GGA-PBEsol run on In4Sn4SbAs3 in P-43m finished: volume = 28.7 Å3/atom
GFN1-xTB (tight binding) run on GaAl7P2As6 in Pm, -2% biaxial strain in the (100) plane finished: volume = 21.3 Å3/atom